Simulation summary

[SevenNet-l3i5 (machine-learned potential)] TaMo2SiC4 [P3m1] (remark: doubtful: it relaxed to a cell whose proportions differ from the given one's by over 8%): elastic stiffness coefficient c44 = 43.93 GPa, Voigt-Reuss-Hill Poisson ratio ν_VRH = 0.417, isotropic aggregate V_P = 6.201 km s⁻¹, aggregate shear-wave velocity V_S = 2.342 km s⁻¹, elastic-constant Debye temperature T_D = 342.0 K
[PET-OMat-S (machine-learned potential)] BaYPd₂P₂ [P3̄m1, no. 164]: elastic stiffness coefficient c44 = 31.45 GPa, Voigt-Reuss-Hill Poisson ratio ν_VRH = 0.336, isotropic aggregate V_P = 4.446 km s⁻¹, aggregate shear-wave velocity V_S = 2.211 km s⁻¹, elastic-constant Debye temperature T_D = 264.3 K
[SevenNet-l3i5 (machine-learned potential)] BaScHg₂Al₂ [P3̄m1, no. 164]: elastic stiffness coefficient c44 = 13.42 GPa, Voigt-Reuss-Hill Poisson ratio ν_VRH = 0.343, isotropic aggregate V_P = 3.294 km s⁻¹, aggregate shear-wave velocity V_S = 1.609 km s⁻¹, elastic-constant Debye temperature T_D = 181.8 K
[MACE-MPA-0 (machine-learned potential)] Ba₃Zr₂PbO₉ [P3̄m1, no. 164]: elastic stiffness coefficient c44 = 76.03 GPa, Voigt-Reuss-Hill Poisson ratio ν_VRH = 0.270, isotropic aggregate V_P = 5.859 km s⁻¹, aggregate shear-wave velocity V_S = 3.287 km s⁻¹, elastic-constant Debye temperature T_D = 434.6 K
[PET-OMat-S (machine-learned potential)] ordered Cd₀.₇₅Zn₀.₂₅Se₀.₅Te₀.₅ [P3m1, no. 156]: elastic stiffness coefficient c44 = 14.23 GPa, Voigt-Reuss-Hill Poisson ratio ν_VRH = 0.326, isotropic aggregate V_P = 3.382 km s⁻¹, aggregate shear-wave velocity V_S = 1.718 km s⁻¹, elastic-constant Debye temperature T_D = 181.7 K
[PET-MAD-S 1.6 (machine-learned potential)] In₂Al₅As₅P₂ [R3m, no. 160]: elastic stiffness coefficient c44 = 32.18 GPa, Voigt-Reuss-Hill Poisson ratio ν_VRH = 0.272, empirically predicted hardness H_V = 5.455 GPa, isotropic aggregate V_P = 5.360 km s⁻¹, aggregate shear-wave velocity V_S = 3.001 km s⁻¹, elastic-constant Debye temperature T_D = 346.3 K
[PET-MAD-S 1.6 (machine-learned potential)] Rb₂NbSeCl₅ [I4mm, no. 107]: elastic stiffness coefficient c44 = 10.09 GPa, Voigt-Reuss-Hill Poisson ratio ν_VRH = 0.278, isotropic aggregate V_P = 2.766 km s⁻¹, aggregate shear-wave velocity V_S = 1.533 km s⁻¹, elastic-constant Debye temperature T_D = 165.2 K
[PET-OMat-S (machine-learned potential)] Ta₂MoNi [P4/mmm, no. 123]: elastic stiffness coefficient c44 = 57.37 GPa, Voigt-Reuss-Hill Poisson ratio ν_VRH = 0.351, isotropic aggregate V_P = 4.685 km s⁻¹, aggregate shear-wave velocity V_S = 2.246 km s⁻¹, elastic-constant Debye temperature T_D = 300.0 K
[MACE-MPA-0 (machine-learned potential)] Zr₄TiIn [P4/mmm, no. 123]: elastic stiffness coefficient c44 = 58.97 GPa, Voigt-Reuss-Hill Poisson ratio ν_VRH = 0.359, isotropic aggregate V_P = 4.622 km s⁻¹, aggregate shear-wave velocity V_S = 2.170 km s⁻¹, elastic-constant Debye temperature T_D = 259.6 K
[PET-OMat-S+D3(BJ) (machine-learned potential)] In₂Al₅P₇ [I4̄m2, no. 119]: elastic stiffness coefficient c44 = 53.34 GPa, Voigt-Reuss-Hill Poisson ratio ν_VRH = 0.284, empirically predicted hardness H_V = 6.177 GPa, isotropic aggregate V_P = 6.522 km s⁻¹, aggregate shear-wave velocity V_S = 3.581 km s⁻¹, elastic-constant Debye temperature T_D = 426.7 K
[PET-OMat-S (machine-learned potential)] Cd₆S₂Se₃Te [P3m1, no. 156]: elastic stiffness coefficient c44 = 12.60 GPa, Voigt-Reuss-Hill Poisson ratio ν_VRH = 0.350, isotropic aggregate V_P = 3.550 km s⁻¹, aggregate shear-wave velocity V_S = 1.704 km s⁻¹, elastic-constant Debye temperature T_D = 184.4 K
[PET-MAD-S 1.6 (machine-learned potential)] Li2TiF6 [P-31m]: elastic stiffness coefficient c44 = 49.83 GPa, Voigt-Reuss-Hill Poisson ratio ν_VRH = 0.224, isotropic aggregate V_P = 6.131 km s⁻¹, aggregate shear-wave velocity V_S = 3.656 km s⁻¹, elastic-constant Debye temperature T_D = 558.7 K